{"compound": "KAuThSe3", "space_group": "Cmcm", "method": "r2SCAN+rVV10", "electron effective mass m* [m_0]": 0.36}
{"compound": "(NH4)2NaInF6", "space_group": "Fm-3m", "method": "r2SCAN", "electron effective mass m* [m_0]": 0.57}
{"compound": "trigonal Na3H2F", "space_group": "P-3m1, no. 164", "method": "r2SCAN", "electron effective mass m* [m_0]": 0.53}
{"compound": "CrTiF5", "space_group": "C2/m", "method": "r2SCAN+U", "electron effective mass m* [m_0]": 8.90}
{"compound": "Li4CrRhO6", "space_group": "P1", "method": "r2SCAN+U", "electron effective mass m* [m_0]": 9.50}
{"compound": "monoclinic HgMn4Cl8", "space_group": "C2/m, no. 12", "method": "r2SCAN+U", "electron effective mass m* [m_0]": 2.50}
{"compound": "triclinic C6H16CaN14O10", "space_group": "P-1, no. 2", "method": "r2SCAN+rVV10", "electron effective mass m* [m_0]": 36.00}
{"compound": "monoclinic Tl2SrNpSe4", "space_group": "P2/m, no. 10", "method": "r2SCAN+rVV10", "electron effective mass m* [m_0]": 3.50}
{"compound": "tetragonal ZnGa2Se4", "space_group": "P-42m, no. 111", "method": "r2SCAN", "electron effective mass m* [m_0]": 0.17}
{"compound": "C12H13NO3", "space_group": "P21", "method": "r2SCAN+rVV10", "electron effective mass m* [m_0]": 6.00}
{"compound": "rhombohedral CeCr(BO3)2", "space_group": "R-3, no. 148", "method": "r2SCAN+U", "electron effective mass m* [m_0]": 3.60}
{"compound": "triclinic Ni2Mn3Fe(PO4)6", "space_group": "P1, no. 1", "method": "r2SCAN+U", "electron effective mass m* [m_0]": 1.30}
{"compound": "rhombohedral In2ZrI6", "space_group": "R-3, no. 148", "method": "r2SCAN+rVV10", "electron effective mass m* [m_0]": 2.80}
{"compound": "orthorhombic AgMgUS4", "space_group": "Imma, no. 74", "method": "r2SCAN", "electron effective mass m* [m_0]": 5.30}
{"compound": "monoclinic C2H2O4", "space_group": "P2_1/c, no. 14", "method": "r2SCAN+rVV10", "electron effective mass m* [m_0]": 3.10}
{"compound": "tetragonal Cs2NbCl4F2", "space_group": "I4/mmm, no. 139", "method": "r2SCAN+rVV10", "electron effective mass m* [m_0]": 19.00}
{"compound": "orthorhombic Na3BaSr2As2P", "space_group": "Amm2, no. 38", "method": "r2SCAN+rVV10", "electron effective mass m* [m_0]": 0.43}
{"compound": "monoclinic Na2Ga2TeSe3", "space_group": "C2, no. 5", "method": "r2SCAN+rVV10", "electron effective mass m* [m_0]": 0.24}
{"compound": "rhombohedral Ba2SrZn3F12", "space_group": "R-3m, no. 166", "method": "r2SCAN", "electron effective mass m* [m_0]": 0.52}
{"compound": "monoclinic FeUI6", "space_group": "C2/m, no. 12", "method": "r2SCAN+U+rVV10", "electron effective mass m* [m_0]": 26.00}
{"compound": "monoclinic Na2CaZrO4", "space_group": "P2/m, no. 10", "method": "r2SCAN", "electron effective mass m* [m_0]": 1.30}
{"compound": "rhombohedral SrRhF6", "space_group": "R-3, no. 148", "method": "r2SCAN", "electron effective mass m* [m_0]": 40.00}
{"compound": "triclinic Ca2NiTe4O10Cl2", "space_group": "P-1, no. 2", "method": "r2SCAN+U", "electron effective mass m* [m_0]": 1.80}
{"compound": "monoclinic RbCdVCl6", "space_group": "C2, no. 5", "method": "r2SCAN+U+rVV10", "electron effective mass m* [m_0]": 21.00}